Calculated properties

Formula  Space group  Case  Functional  Elastic strain energy [meV per atom]  Uniaxial stress σ (positive in tension) [GPa]
intermetallic Fe<sub>3</sub>Co<sub>3</sub>PtNi<sub>5</sub>  #6  under uniaxial strain of -2.4% in the [001] direction  EAM (force field)  1.864  -1.913